Calculated properties

## Ag6AsO6P (R3, no. 146)
MACE-MPA-0 (machine-learned potential) results
shear modulus (Hill average): 16.53 GPa
Young's modulus (Hill average): 45.85 GPa
highest zone-centre vibration of the computed cell: 783.5 cm⁻¹
energy of mixing from Ag3AsO3 and Ag3PO3 in the R3c structure: 1.539 meV/atom
Poisson's ratio (Hill average): 0.387
longitudinal speed of sound in a polycrystal: 3.577 km/s

## ordered CsAl0.5Ga0.5C2O6 (P-1, no. 2)
MACE-MPA-0 (machine-learned potential) results
shear modulus (Hill average): 25.00 GPa
Young's modulus (Hill average): 64.78 GPa
highest zone-centre vibration of the computed cell: 1513 cm⁻¹
energy of mixing from CsAlC2O6 and CsGaC2O6 in the R-3 structure: 0.443 meV/atom
Poisson's ratio (Hill average): 0.296
longitudinal speed of sound in a polycrystal: 4.902 km/s

## Fe2Ni5 (R-3m, no. 166)
EAM (force field) results
shear modulus (Hill average): 65.59 GPa
Young's modulus (Hill average): 172.9 GPa
elastic constant C11: 287.8 GPa
elastic constant C12: 110.8 GPa
elastic constant C13: 79.68 GPa
elastic constant C33: 311.2 GPa

## AgCu2FePd5 (Fmm2, no. 42)
MACE-MPA-0 (machine-learned potential) results
shear modulus (Hill average): 50.94 GPa
Young's modulus (Hill average): 136.8 GPa
highest zone-centre vibration of the computed cell: 215.8 cm⁻¹
energy of mixing from FePd6Cu2 and FeAg6Cu2 in the Fmmm structure: -9.380 meV/atom
Poisson's ratio (Hill average): 0.343
longitudinal speed of sound in a polycrystal: 4.531 km/s

## Co3Fe2Mn (P4/mmm, no. 123)
MEAM (force field) results
shear modulus (Hill average): 66.75 GPa
Young's modulus (Hill average): 180.2 GPa
elastic constant C11: 225.8 GPa
elastic constant C12: 192.1 GPa
elastic constant C13: 181.0 GPa
elastic constant C33: 244.0 GPa

## MoPt4 (I4/mmm, no. 139)
MACE-MPA-0 (machine-learned potential) results
shear modulus (Hill average): 75.54 GPa
Young's modulus (Hill average): 206.1 GPa
elastic constant C11: 378.9 GPa
elastic constant C12: 176.1 GPa
elastic constant C13: 209.1 GPa
elastic constant C33: 335.8 GPa

## Ca8In2Pt (C2/m, no. 12)
SevenNet-0 (machine-learned potential) results
shear modulus (Hill average): 8.79 GPa
Young's modulus (Hill average): 23.52 GPa
Poisson's ratio (Hill average): 0.338
longitudinal speed of sound in a polycrystal: 3.192 km/s
transverse speed of sound in a polycrystal: 1.579 km/s
elastic Debye temperature: 166.4 K

## Ag2Co2Cu3 (C2/m, no. 12)
MACE-MPA-0 (machine-learned potential) results
shear modulus (Hill average): 34.62 GPa
Young's modulus (Hill average): 94.39 GPa
Poisson's ratio (Hill average): 0.363
longitudinal speed of sound in a polycrystal: 4.197 km/s
transverse speed of sound in a polycrystal: 1.945 km/s
elastic Debye temperature: 273.3 K

## ordered Mg2Si0.5Ge0.5O4 (P3m1, no. 156)
PBEsol0 results
shear modulus (Hill average): 70.72 GPa
Young's modulus (Hill average): 178.6 GPa
highest zone-centre vibration of the computed cell: 971.7 cm⁻¹
energy of mixing from Mg2SiO4 and Mg2GeO4 in the P-3m1 structure: 0.973 meV/atom
Poisson's ratio (Hill average): 0.263
longitudinal speed of sound in a polycrystal: 7.724 km/s

## IrO7Y3 (Cmcm, no. 63)
SevenNet-0 (machine-learned potential) results
shear modulus (Hill average): 65.60 GPa
Young's modulus (Hill average): 170.4 GPa
highest zone-centre vibration of the computed cell: 676.5 cm⁻¹
Poisson's ratio (Hill average): 0.299
longitudinal speed of sound in a polycrystal: 5.904 km/s
transverse speed of sound in a polycrystal: 3.162 km/s

## FrLiPo (P4/nmm, no. 129)
PET-MAD-S 1.6 (machine-learned potential) results
shear modulus (Hill average): 6.22 GPa
Young's modulus (Hill average): 15.88 GPa
elastic constant C11: 23.33 GPa
elastic constant C12: 5.93 GPa
elastic constant C13: 8.52 GPa
elastic constant C33: 15.32 GPa

## K3Ag3As2 (R-3m)
r²SCAN results
shear modulus (Hill average): 12.07 GPa
Young's modulus (Hill average): 31.44 GPa
elastic constant C11: 45.68 GPa
elastic constant C12: 13.66 GPa
elastic constant C13: 17.85 GPa
elastic constant C33: 49.73 GPa

## AlNZr3 (Cmcm, no. 63)
PET-OMAD-S (machine-learned potential) results
shear modulus (Hill average): 75.71 GPa
Young's modulus (Hill average): 188.8 GPa
Poisson's ratio (Hill average): 0.247
longitudinal speed of sound in a polycrystal: 6.063 km/s
transverse speed of sound in a polycrystal: 3.517 km/s
elastic Debye temperature: 451.3 K

## half-Heusler GePtTi (F-43m, no. 216)
DFT-LDA results
shear modulus (Hill average): 65.62 GPa
Young's modulus (Hill average): 175.3 GPa
elastic constant C11: 235.4 GPa
elastic constant C12: 149.4 GPa
elastic constant C44: 87.08 GPa
Poisson's ratio (Hill average): 0.336

## AgCuFe2Pd6 (Cm, no. 8)
PET-OMat-S (machine-learned potential) results
shear modulus (Hill average): 39.27 GPa
Young's modulus (Hill average): 107.8 GPa
highest zone-centre vibration of the computed cell: 231.0 cm⁻¹
Poisson's ratio (Hill average): 0.373
longitudinal speed of sound in a polycrystal: 4.312 km/s
transverse speed of sound in a polycrystal: 1.941 km/s

## AuFeZn (P4/nmm, no. 129)
SevenNet-l3i5 (machine-learned potential) results
remark: doubtful: it relaxed to a cell whose proportions differ from the given one's by over 8%
shear modulus (Hill average): 19.49 GPa
Young's modulus (Hill average): 55.54 GPa
elastic constant C11: 146.3 GPa
elastic constant C12: 123.0 GPa
elastic constant C13: 111.2 GPa
elastic constant C33: 131.8 GPa